DFT results

Task: estimate the ωB97M-V/SMD//B3LYP-D4 with no outer waters result for [VO2(C2H5NO2)2(H2O)]+ in aqueous media (trigonal bipyramidal, singlet, ligand bound by 2 carboxyl O, protonated at amine N ×2; ligand, in any protonation state: glycinate).
Answer: intrinsic atomic orbital charge on V 1.41 e, mean intrinsic atomic orbital charge per glycinate ligand 0.34 e, mean intrinsic atomic orbital charge per oxo ligand -0.61 e, intrinsic atomic orbital charge on the water ligand 0.12 e and intrinsic atomic orbital charge on the most positive H 0.435 e